[r²SCAN with semicore states] InGaZnO4 in the amorphous phase, O atom (bonded to 2 In and 1 Ga at 1.88 to 2.27 Å), quenched, defect-free, sample ID 6 (remark: such values missed their lab check; a learned potential made the glass): ¹⁷O NMR quadrupolar coupling parameter C_Q = 5.43 MHz